formula & system & method & remark & result \\
\hline
gas-phase silylation Cu(P(CH3)3)Cp + SiH4 → Cu(P(CH3)3)(SiH3) + CpH & - & r2SCAN-D4//ωB97X-D3(BJ) & not checked against measurements; the saddle lies below the separated products & enthalpy barrier at 298 K with respect to the free reactants on the singlet potential energy surface 88.9 kJ/mol \\
monoclinic (P21/c) Hf0.5Zr0.5O2 with Mg on 6.25% of the cation sites and compensating vacancies on 3.12% of the O sites & clamped to the polar phase's (001) plane at -2% biaxial strain, in its own lowest orientation, one quasi-random Hf15Zr15Mg2O62 cell & r2SCAN+rVV10 & - & crystal density 7.858 g/cm³; effective polar phonon frequency 360 1/cm \\